Computed values

formula	case	theory	remark	Ta 4f core-level shift relative to the free TaF5 molecule (solid BE from EF, molecular BE from E_vac) [eV]	Ta 4f core-level shift relative to the mean binding energy inside the defect-free electrode [eV]
amorphous Al2O3 between TaN(001) electrodes with 4.8 more O per nm²	Ta atom (bonded to 1 O at 2.02 Å and 5 N at 2.14 to 2.34 Å; bonded to the added O; 4.3 Å into the electrode from the electrode's other outer plane) at interstitial O (3.3 Å into the electrode from the electrode's outer plane) in a stack	r²SCAN ΔSCF	atoms' shifts narrowly missed their lab check; one small model of the interface; the stack has a lower, rebuilt form; includes a wider rearrangement of the stack	-11.80	-0.06